First-principles data

With rMS-RPBEl, we obtain for Ba2HfBiO6 (R-3) a volume per atom of 16 A^3/atom.
Calculations on tetragonal CaZn3In (I4mm) ((100)-plane biaxial strain: +1%) with DFT-r2SCAN yield a volume per atom of 21 A^3/atom.
With r2SCAN+rVV10, we obtain for trigonal Sb2AgTe4 (P3m1) a volume per atom of 32 A^3/atom.
With DFT-r2SCAN, we obtain for Ba2PtNiS6 (Fm-3m) a volume per atom of 21 A^3/atom.
With DFT-PBEsol, we obtain for monoclinic SrTiN2O8 (C2/c) ((100)-plane biaxial strain: -3.6%) a volume per atom of 11 A^3/atom.
With PET-OMAD-S (machine-learned potential), we obtain for orthorhombic AgTiSnS4 (Imma) (-2% strain applied along the [001] axis) a volume per atom of 21 A^3/atom.
With PET-OMat-S (machine-learned potential), we obtain for orthorhombic ReTiSe4 (Cmmm) a volume per atom of 22 A^3/atom.
With HSE06+D3, we obtain for monoclinic C16H8Br2As2O2 (P2_1/c) (remark: doubtful: the cells may differ in a second way, such as a distortion that only some of them made, so their differences needn't come from the stated change) a volume per atom of 12 A^3/atom.
With SevenNet-l3i5 (machine-learned potential), we obtain for Ta7Co6 μ phase ((0001)-plane biaxial strain: +0.5%) a volume per atom of 14 A^3/atom.
Calculations on NbZrVS6 (P3m1) with rev-vdW-DF2 yield a volume per atom of 19 A^3/atom.
With DFT-r2SCAN, we obtain for Al6BAs7 (R3m) (+0.75% biaxial strain in the (0001) plane) a volume per atom of 22 A^3/atom.
With DFT-r2SCAN, we obtain for cubic Ti2Ir (Fd-3m) ((111)-plane biaxial strain: -1.2%) a volume per atom of 16 A^3/atom.